{"formula": "orthorhombic Ni11CoFe2Mn2", "sg": "Pmmm, no. 47", "xc": "PBEsol", "density of states within about 0.4 eV of the Fermi level [states/eV per atom]": 0.907, "spin polarisation near the Fermi level [%]": -12.32, "largest spin moment on one atom [μB]": 3.094}
{"formula": "orthorhombic PtCr3Zr8", "sg": "C222, no. 21", "xc": "MACE-MPA-0 (machine-learned potential)", "highest zone-centre vibration of the computed cell [cm⁻¹]": 177.5}
{"formula": "orthorhombic CuTaGe (001)", "sg": "Pnma, no. 62", "case": "14.7 Å film", "xc": "r2SCAN", "work function [eV]": 4.26}
{"formula": "trigonal Al2B2P3As (11-20)", "sg": "P3m1, no. 156", "case": "5.3 Å film", "xc": "r2SCAN", "electron affinity [eV]": 4.83}
{"formula": "hexagonal Co3N", "sg": "P6_322, no. 182", "xc": "PBEsol", "density of states within about 0.4 eV of the Fermi level [states/eV per atom]": 1.242, "spin polarisation near the Fermi level [%]": -43.45, "largest spin moment on one atom [μB]": 0.849}
{"formula": "orthorhombic Al2RhNb", "sg": "Cmmm, no. 65", "xc": "revTPSS", "density of states within about 0.4 eV of the Fermi level [states/eV per atom]": 0.385}
{"formula": "Pt3Au2Cu4", "sg": "C2/m", "case": "(100) surface, 8.0 Å film", "xc": "PET-MAD-S 1.6 (machine-learned potential)", "surface energy [J/m2]": 1.70}
{"formula": "cubic TlNaFr2Cl6", "sg": "Fm-3m, no. 225", "case": "Br replacing Cl (Br(Cl)), 4.17% Br", "xc": "HSEsol", "theoretical widest gap near the Fermi level [eV]": 2.932, "theoretical gap between filled and empty levels [eV]": 2.932}
{"formula": "orthorhombic PbCa3H2 (110)", "sg": "Cmcm, no. 63", "case": "13.9 Å film", "xc": "HSE06", "ionization energy [eV]": 3.11}
{"formula": "rhombohedral ZnNiBe6 (11-20)", "sg": "R-3m, no. 166", "case": "9.2 Å film", "xc": "r2SCAN", "work function [eV]": 5.07}
{"formula": "orthorhombic V3CaSb4", "sg": "Fmmm, no. 69", "case": "Nb replacing vanadium (Nb(V)) (site 1 of 2), 1 in 12", "xc": "r2SCAN", "lattice constant a [Å]": 5.616, "lattice constant b [Å]": 9.818, "lattice constant c [Å]": 24.19, "change in volume per atom [%]": 1.204}
{"formula": "monoclinic Ga2InTeSSe", "sg": "Cm, no. 8", "xc": "r2SCAN+D3(BJ)", "hole mass (harmonic mean over directions) [m_e]": 0.670, "energy of mixing from InGa2Te2Se and InGa2S2Se in the Cm structure [meV/atom]": 10.35}
{"formula": "beta-Nb2C (10-10)", "sg": "P-31m, no. 162", "case": "20.2 Å film", "xc": "r2SCAN+SOC", "theoretical band gap [eV]": 0.00, "experiment": "bulk NbC0.5 (alloy, orthorhombic): band gap = 0 eV (a metal, no gap)"}
{"formula": "WNi2", "sg": "P6/mmm", "xc": "AM05", "elastic Debye temperature [K]": 415.2}
{"formula": "cubic Mo13Nb3", "sg": "Pm-3m, no. 221", "case": "neutral missing Mo atom (v(Mo)) (site 1 of 4), 32-atom cell", "xc": "r2SCAN", "remark": "doubtful", "density of states within about 0.4 eV of the Fermi level [states/eV per atom]": 0.643}
{"formula": "tetragonal Al3CoIr2", "sg": "P4/mmm, no. 123", "case": "neutral missing Ir atom (v(Ir)), 24-atom cell", "xc": "r2SCAN", "mean outward shift of the defect site's first shell of neighbours [Å]": -0.027, "largest shift of a host atom [Å]": 0.053}